Simulation summary

## AuMnS2 (R-3m), on the lattice of AuCoS2
PBEsol results
remark: without LO-TO splitting
highest optical phonon frequency at Γ: 494 cm-1

## CaMgAgY (F-43m), +2.4% uniaxial strain along [110]
PET-OMat-S (machine-learned potential) results
remark: without LO-TO splitting
highest optical phonon frequency at Γ: 220 cm-1

## HfSH2 (R3m, No. 160), fixed HfSeH2 cell
PET-OMAD-S (machine-learned potential) results
remark: without LO-TO splitting
highest optical phonon frequency at Γ: 1375 cm-1

## La2Br4ICl (Amm2), +3.6% shear strain between [010] and [100]
PBEsol results
remark: without LO-TO splitting
highest optical phonon frequency at Γ: 216 cm-1

## Sc3CuIn2Al3 (P-62m)
PBEsol results
remark: without LO-TO splitting
highest optical phonon frequency at Γ: 332 cm-1

## YSAt (P21/m, No. 11)
PBEsol results
remark: without LO-TO splitting
highest optical phonon frequency at Γ: 277 cm-1

## ZnSiO3 (Amm2)
MACE-MPA-0 (machine-learned potential) results
remark: without LO-TO splitting
highest optical phonon frequency at Γ: 946 cm-1

## VGeP (P4/nmm, No. 129), fixed TaGeP cell
HISS results
remark: without LO-TO splitting
highest optical phonon frequency at Γ: 367 cm-1